Simulation summary

formula & symmetry & theory & result \\
\hline
ErMn4Al8 & I4/mmm & r2SCAN & largest local spin moment inside an atomic sphere, neglecting 4f moments 2.71 μB; min E(other magnetic orders) − min E(altermagnetic orders) -70 meV per magnetic atom \\
Ba2HoCu4O8 & Cmmm & r2SCAN & largest local spin moment inside an atomic sphere, neglecting 4f moments 0.47 μB \\
DyMn$_{2}$Si$_{2}$ (dysprosium manganese silicide) & I4/mmm & r2SCAN & largest local spin moment inside an atomic sphere, neglecting 4f moments 2.36 μB \\
Dy-Mn-Al compound DyMn$_{4}$Al$_{8}$ & I4/mmm & r2SCAN & largest local spin moment inside an atomic sphere, neglecting 4f moments 2.74 μB; min E(other magnetic orders) − min E(altermagnetic orders) -67 meV per magnetic atom \\
Ba$_{2}$NdRuO$_{6}$ (barium neodymium ruthenium oxide) & Fm$\bar{3}$m & r2SCAN & largest local spin moment inside an atomic sphere, neglecting 4f moments 1.59 μB \\
Fe$_{2}$O$_{3}$Pr$_{2}$Se$_{2}$ & I4/mmm & r2SCAN & largest local spin moment inside an atomic sphere, neglecting 4f moments 3.20 μB; min E(other magnetic orders) − min E(altermagnetic orders) -39 meV per magnetic atom \\
Dy$_{3}$NiAlS$_{7}$ (dysprosium nickel aluminum sulfide) & P6$_{3}$ & r2SCAN & largest local spin moment inside an atomic sphere, neglecting 4f moments 1.36 μB; splitting between spin-up and spin-down bands averaged over the top 1 eV of filled states 0.025 eV; average spin splitting within 1 eV above the conduction band minimum 0.010 eV \\
BaSm$_{2}$NiO$_{5}$ (barium samarium nickel oxide) & Immm & r2SCAN+U & largest local spin moment inside an atomic sphere, neglecting 4f moments 1.61 μB \\
orthoferrite FeO$_{3}$Tm & - & r2SCAN+U & largest local spin moment inside an atomic sphere, neglecting 4f moments 3.93 μB; splitting between spin-up and spin-down bands averaged over the top 1 eV of filled states 0.023 eV; average spin splitting within 1 eV above the conduction band minimum 0.007 eV; min E(other magnetic orders) − min E(altermagnetic orders) 27 meV per magnetic atom \\
Pr$_{5}$Ru$_{2}$O$_{12}$ (praseodymium ruthenium oxide) & C2/m & r2SCAN & largest local spin moment inside an atomic sphere, neglecting 4f moments 1.34 μB \\